First-principles data

orthorhombic Ti$_2$MnCu$_2$O$_8$ (#31) by derived from displacements and Berry phases for the dielectric response (r2SCAN+U) → frequency of the softest polar mode 108 cm-1
L12 InMg$_3$ (#221) by r2SCAN meta-GGA → E$_f$ -0.11 eV/atom